Computed values

Compound	Case	Method	Remark	Initial-state ΔBE(In 1s) vs. the In mean in the defect-free film [eV]	Initial-state In 1s core-level shift (CLS) from the same atom's binding energy in the pristine structure [eV]
amorphous In-Ga-Zn oxide (In:Ga:Zn = 3:2:1)	In atom (bonded to 6 O; 2.77 Å from the defect) at an O vacancy with one H 2.0 Å away (charge -1; as H on metal; the missing O was bonded to 3 In and 1 Ga; the metals nearest to the vacant site are Ga at 1.8 Å, In at 1.8 Å, In at 2.2 Å, In at 2.4 Å and Ga at 3.8 Å)	r2SCAN	not checked against measurements; a learned potential made the glass; it may ionize in a larger cell; metals trap two of the electrons, and in HSE06 such forms are almost never as stable as charge +1; without the cell's charged background, about 0.2 eV higher per unit of positive charge; with the core hole its sign may differ	0.13	0.12